DD-r²SCANH with spin-orbit coupling gives TlLaSe2 [R-3m, #166] an excess of the least direct gap over the band gap by DD-r2SCANH of 0.50 eV.